Within DFT-PBEsol, the SnNi3 (100) surface (space group I4/mmm, tetragonal) (5.6 Å film) is found to have a work function of 4.68 eV. A thin (10-10)-oriented layer of Au6Ca2Sb (about 11 Å thick (on the ordered crystal's own axes)) was studied in hybrid DFT (HSE06), where its work function equals 3.74 eV. the Ga2V3TaC2 (11-20) surface (space group P3m1, trigonal) (5.9 Å film) was studied in r2SCAN+D3(BJ)-ATM, where its work function equals 3.82 eV. the Al2IrTi (100) surface (space group I-4m2, tetragonal) (7.8 Å film) was studied in r2SCAN+SOC, where its work function equals 4.35 eV.